Calculated properties

Compound	Symmetry	Method	E_form [eV per atom]
TiCuGe2	P4/nmm	r²SCAN+rVV10	-0.37
orthorhombic Cr2O3F	Amm2, No. 38	HSE	-2.25
hexagonal Nd2PdAs2	P6_3/mmc, No. 194	r²SCAN	-1.52
tetragonal CaLa2Se4	I-42d, No. 122	r²SCAN+rVV10	-2.35
triclinic Si3B4O12	P1, No. 1	GGA-PBE	-2.54
hexagonal V6P2N	P-62m, No. 189	r²SCAN	-0.78
orthorhombic ScNiSi3	Cmmm, No. 65	r²SCAN	-0.64
antiperovskite Sc3AlC	Pm-3m, No. 221	r²SCAN	-0.69